Calculated properties

According to DFT (r2SCAN), the H-B pair (H_i–B_C) in cubic diamond (carbon) (lowest-energy configuration for each charge state) has an algebraically smallest eigenvalue of Pij, the elastic dipole tensor, in the 0 charge state (positive if the crystal expands) of 9.2 eV, an intermediate eigenvalue of the elastic dipole tensor in charge state 0 (positive for lattice expansion) of 10.7 eV and a largest principal value of the elastic dipole tensor in charge state 0 (positive for lattice expansion) of 17.5 eV.

According to HSE06 on r2SCAN+rVV10 geometries, wz-GaN:Li,Nb with 8.33% Li and 8.33% Nb as percentages of all cation sites (zero stress, one Ga40Li4Nb4N48 SQS supercell, best unconstrained minimum-energy path found for switching 48 f.u.) has a calculated Eg (at the transition state) of 1.97 eV.

According to DFT (r2SCAN), an O atom (bonded to 2 In and 2 Ga; 3.29 Å from the defect) at an O vacancy (charge 0; the missing O was bonded to 1 In, 1 Ga and 1 Zn; nearest metals Ga at 1.5 Å, Zn at 1.8 Å, In at 1.8 Å, In at 3.4 Å and Zn at 3.4 Å) in amorphous InGaZnO4 (cooled at 3 K/ps) (remark: not checked against measurements; a learned potential made the glass; with the core hole its sign may differ) has an initial-state O 1s core-level binding energy shift relative to the O average in the defect-free film of -0.04 eV and a change in the atom's initial-state O 1s binding energy on introducing the defect of -0.26 eV.

At the DFT (r2SCAN) level, wz-Al0.67Sc0.33N:Zn,Si with 8.33% Zn and 8.33% Si as percentages of all cation sites (σ = 0, monodomain, single SQS configuration, Al24Sc16Si4Zn4N48) (remark: not checked against measurements) shows a piezoelectric tensor component e33 of 2.37 C/m2, a piezoelectric tensor component e31 of -0.68 C/m2, a piezoelectric tensor component e15 of -0.26 C/m2 and an e31,f piezoelectric coefficient of a substrate-clamped film of -2.10 C/m2.

According to RPBE//r2SCAN+rVV10, the etch step (*N)2SiF2 + H2O(g) → (*N)SiF2(OH) + *NH (H2O breaking the Si-N back bond; once the site has reacted with 1 HF; the site also has a dative bond to *NH2) on OH/NH-terminated β-Si3N4(0001) (6.0 OH/nm², 6.0 NH/nm²) (1.50 nm² slab model) (remark: r2SCAN+rVV10 missed its lab check on barriers; the surface is metastable, as it has a lower form) has an activation barrier relative to the adsorbed reactants of 1.36 eV, a ΔE‡ measured from the separated reactants of 0.91 eV and a ΔE‡_rev (from an intermediate) of 0.28 eV.

According to HISS, O-site N complexed with added H near the boundary between amorphous Al2O3 and the (001) face of bixbyite In2O3 (located in bixbyite-type In2O3 at a distance of 0.1 Å from interface 1) (remark: one site in one model; shallow levels aren't counted; the passivant doesn't stay bonded at the defect; includes a wider rearrangement of the stack) has an energetically favored charge state for a Fermi energy at the top of the bixbyite In2O3 valence band of 4 e and an energetically favored defect charge for a Fermi energy at the bottom of the bixbyite In2O3 conduction band of 0.00 e.

According to ωB97M-V/SMD//B3LYP-D4, Si-Si scission by OH⁻(aq) (Si model cluster: Si(OH)3-SiH2OH) (3 extra explicit H2O, [etchant] = 1 M, associative pathway) (remark: this method missed its lab check) has an electronic energy of the product complex relative to the isolated reactants of -233.6 kJ/mol.

According to CCSD(T)//ωB97X-D3(BJ), the gas-phase dissociative electron attachment e⁻ + SnMe2(vinyl) → SnMe2⁻ + C2H3 (remark: not checked against measurements) has a thermochemical onset at 0 K of 1.25 eV.

At the PBE0-D3(BJ)//ωB97X-D3(BJ) level, the gas-phase dissociative ionization e⁻ + RhCp(PMe3) → RhCp⁺ + PMe3 + 2 e⁻ (remark: not checked against measurements; a ground state's spin is unsure) shows a thermochemical onset at 0 K of 8.56 eV.

At the r2SCAN+rVV10 level, a single Sc adatom on freestanding graphene with a trivacancy (V3) (at the saddle point for penetration through the sheet) (remark: the spin state depends on the k-mesh) shows an atomic moment of scandium by Hirshfeld analysis of 0.07 μ_B and a net spin moment of 1 μ_B.

According to DFT (r2SCAN), the Σ9 [1-10] (11 11 -1)/(-1-11) ATGB in fcc Rh has a radius of the largest interstitial hole, to the nearest nucleus of 2.09 Å.

At the PBE0-D4//rev-vdW-DF2 level, the sublimation 1/2 Mg2(dmamp)2(acac)2(s) → MgC11H21NO3(g) (molecular crystal, space group P-1, Z = 1 in the primitive cell) (remark: the same calculation in rev-vdW-DF2 missed its lab check on differences between like compounds) shows a sublimation energy at 0 K without ZPE of 182.1 kJ/mol and a molar enthalpy of sublimation at T = 298 K of 176.4 kJ/mol.

According to LAK on r2SCAN geometries, a Ga atom (bonded to 6 O; 3.77 Å from the defect) at interstitial H (charge -1; as a hydroxyl; nearest metals Ga at 2.3 Å, In at 2.6 Å, Ga at 2.7 Å, In at 3.0 Å and Ga at 3.5 Å) in indium gallium oxide (amorphous, 2 In per 1 Ga) (remark: such values missed their lab check; a learned potential made the glass; it may ionize in a larger cell; metals trap two of the electrons, and in HSE06 such forms are almost never as stable as charge +1; includes a lasting rearrangement of the glass) has a ⁷¹Ga quadrupole coupling C_Q (eQV_zz/h) of 9.3 MHz.

According to RPBE, vacancy-mediated In diffusion on the Ti sublattice in alpha-titanium (path: the lowest for long-range travel within one plane) (remark: a rival form or path lies close; the same calculation in PBEsol missed its lab check) has a lowest principal value of the elastic dipole difference, saddle point minus orientation-averaged ground state (positive = expansive) of -5.6 eV, an intermediate principal value of the saddle-point elastic dipole tensor relative to the orientation-averaged ground state (positive = expansive) of -1.2 eV and a max. principal value of the migration dipole tensor, transition state minus orientational average of the ground state (> 0 for expansion) of 3.4 eV.

According to scalar-relativistic LDA, a free pair of neutral cadmium and tellurium atoms (state: lowest found, energy reference: free atoms) (remark: not checked against measurements) has an interaction energy at a separation of 0.35 Å of 9230.8 eV, an interaction energy at a separation of 0.4 Å of 6416.5 eV, an interaction energy at a separation of 0.45 Å of 4658.8 eV, an interaction energy at a separation of 0.5 Å of 3462.5 eV, an interaction energy at a separation of 0.6 Å of 1963.1 eV and an interaction energy at a separation of 0.7 Å of 1138.3 eV.

At the PBE0-D3(BJ)//ωB97X-D3(BJ) level, the gas-phase ion-pair formation e⁻ + HiPr-amd → CH3CHNHC(CH3)NCH(CH3)2⁺ + CH3⁻ + e⁻ (parent molecule: N,N'-diisopropylacetamidine) (remark: not checked against measurements) shows a thermochemical onset at 0 K of 9.00 eV.

At the DFT (r2SCAN) level, an extra Cu atom in amorphous Ti38B25N37 (relaxed from the largest voids, mean over sites) (remark: this method missed its lab check; a learned potential made the glass; the glass settled further at some sites; single hops understate the barrier to diffusion) shows an Em of the easiest single hop of 0.93 eV and a transition-state solution energy for the easiest hop, relative to bulk copper of 1.91 eV.

At the ωB97M(2) with measured sublimation enthalpies level, the reaction Ni(dmap)2(g) + H2(g) → Ni(s) + 2 CH3CHCHN(CH3)CH3(g) + 2 H2O(g) (dmap: 1-dimethylamino-2-propoxide) (remark: the same calculation in ωB97M-V missed its lab check) shows a ΔH(298 K) of reaction of 1.03 eV.

At the r2SCAN+rVV10 level, the band of the N-H stretch of weakly hydrogen-bonded NH bonded to two Si (one mode per cell) at the reacting site after the step N-H* + SiMe3(NMe2) → N-SiMe3* + HNMe2 on NH2/H-terminated Si(100)-(2×1) (one of each per dimer, all NH2 on the same side of the dimer row) (A_cell = 1.2 nm²) (remark: the product may have lower forms) shows an average bond length for the stretching mode of 1.022 Å, an interatomic force constant along the bond axis, from the Cartesian Hessian of 38.3 eV/Å² and a H···N H-bond distance of 2.26 Å.

At the r2SCAN ΔSCF level, the O-P pair (O_i–P_Si) in 4H-carborundum (4H polytype, charge -1, on the Si site with 4 C at 1.88 to 1.89 Å, atom: C with 3 Si at 1.86 to 1.98 Å, 1 P at 1.88 Å and 1 O at 2.28 Å, 1.9 Å from the defect) (remark: such values missed their lab check) shows a C 1s core-level shift relative to the same site in the perfect crystal of -0.23 eV, a C 1s core-level shift with respect to the site-averaged pristine bulk value of -0.25 eV, a C 1s BE shift due to initial-state effects, relative to the same lattice site in the pristine bulk of -0.13 eV and a ΔEB(C 1s) due to final-state effects (vs. the same site in the pristine host) of -0.10 eV.

According to ωB97M-V/SMD//B3LYP-D4, the third transition state in the aqueous cleavage of the Si-Si bond of SiH2(OH)-Si(OH)3 (a cluster model of silicon) by HF2⁻ (3 further explicit waters, etchant at 1 mol/L, associative path; at this point: Si-Si breaks) has a Si-Si WBO (bond to leaving group) of 0.21, an IAO net charge q(Si) of the central atom of 1.38 e and a leaving-silicon IAO charge of 0.92 e.

According to r2SCAN+rVV10, an isolated slab of 5 cation layers cleaved from bulk Fm-3m fluorite CeO2 parallel to (111) (after adsorption of 3 H2O per 51 Å² on each of the two surfaces) (remark: not checked against measurements; sensitive to the arrangement of H) has an avg. bond length of OH bound to 3 cations (higher-E_vac face) of 2.52 Å, a mean q_Bader of OH bound to 3 cations (face with higher E_vac) of -0.68 e, a mean bond length of H2O with 1 nearest-neighbour cation at the face of higher vacuum energy of 2.59 Å and a mean q_Bader of H2O bound to 1 cation (face with higher E_vac) of 0.00 e.

According to TASK, a C vacancy (V_C) near the interface of SiO2 with the polar basal faces of 4H-SiC (depth 0.6 Å in 4H-SiC from interface 2, C-face (000-1) 4H-SiC/SiO2, 4-fold Si-coordinated site) (remark: one site in one model; the defect moves or rebonds away from this site; the same calculation in HSE06 missed its lab check) has a thermodynamic transition level ε(+2/+1) relative to the 4H-SiC valence band maximum of 1.15 eV and a thermodynamic transition level ε(+1/0) relative to the 4H-SiC valence band maximum of 1.64 eV.

At the scalar-relativistic r2SCAN level, a free pair of neutral silicon and iodine atoms (CM-frame energies, classical scattering off the repulsive wall of the lowest electronic state found) (remark: not checked against measurements) shows a momentum-transfer cross section at 100 eV of 4.38 Å², a momentum-transfer cross section at 300 eV of 2.52 Å², a momentum-transfer cross section at 1000 eV of 1.28 Å² and a momentum-transfer cross section at 3000 eV of 0.603 Å².

At the RPBE ΔSCF on r2SCAN+rVV10 geometries level, a Si atom (bonded to 3 H and Cl, and to 2 Cu of the surface) of intact adsorbed SiH3Cl on bare Cu(111) (coverage 1.14 per nm²) (remark: its lab check passed, but had no case like this; at best metastable, as a reacted form is lower) shows a BE(Si 2p3/2) relative to the Fermi edge with single-line experimental calibration of 100.78 eV.

According to r2SCAN+rVV10//rev-vdW-DF2, CH3NH_ad → CH2NH_ad + H_ad on IrSi (011) (Si-terminated, axes b < a < c) (remark: the same calculation in rev-vdW-DF2 missed its lab check) has a barrier height from the adsorbed reactant to the transition state of 0.80 eV.

According to LAK on r2SCAN geometries, an O atom (bonded to 2 In and 1 Ga; 3.43 Å from the defect) at interstitial H (charge +1; as a hydroxyl; nearest metals In at 2.7 Å, In at 2.7 Å, In at 2.9 Å, Ga at 2.9 Å and In at 3.0 Å) in amorphous In-Ga oxide (In:Ga = 1:1) (remark: such values missed their lab check; a learned potential made the glass) has a nuclear quadrupole coupling constant C_Q of ¹⁷O of 4.46 MHz.

At the scalar-relativistic LDA level, a free pair of neutral fluorine and aluminum atoms (b = 0 trajectory on the lowest electronic state found, as a function of relative translational energy) (remark: not checked against measurements) shows a minimum internuclear distance at a collision energy of 1 eV of 1.172 Å, a minimum internuclear distance at a collision energy of 3 eV of 1.142 Å, a minimum internuclear distance at a collision energy of 10 eV of 1.065 Å, a minimum internuclear distance at a collision energy of 30 eV of 0.939 Å, a minimum internuclear distance at a collision energy of 100 eV of 0.739 Å and a minimum internuclear distance at a collision energy of 300 eV of 0.503 Å.

According to DFT (r2SCAN), gallium monoarsenide (F-43m, No. 216) (under [210] uniaxial tensile stress) has a ΔV/V0 at 15% tensile strain of 7.5 %, a ΔV/V0 at 17.5% tensile strain of 8.6 %, a ΔV/V0 at 20% tensile strain of 9.5 %, a ΔV/V0 at 22.5% tensile strain of 10.2 %, a ΔV/V0 at 25% tensile strain of 10.2 % and a ΔV/V0 at 27.5% tensile strain of 10.3 %.

At the rev-vdW-DF2 level, Ir(C2H4)2* → Ir(C2H4)* + C2H4* on Al/Ir-terminated IrAl(110) (remark: this method puts whole depositions too far uphill) shows a ΔEr (each adsorbed species calculated separately) of -0.13 eV.

According to DFT (LDA), monoclinic (P21/c) HfO2 with Mg on 3.12% of the cation sites and compensating vacancies on 1.56% of the O sites (clamped to the polar phase's (111) plane at +3% biaxial strain, in its own lowest orientation, one quasi-random Hf31MgO63 cell) (remark: not checked against measurements) has a shortest lattice parameter of the pseudocubic cell of 4.916 Å, a median of the three pseudocubic lattice parameters of 5.069 Å and a longest pseudocubic lattice constant of 5.280 Å.

At the rev-vdW-DF2//PBE0-D3(BJ) level, the gas-phase reaction Al(CH3CH(CH2)CH3)2I → Al(CH3CH(CH2)CH3)2 + I (remark: not checked against measurements) shows a heat of reaction, ΔH, at 298 K of 348.8 kJ/mol.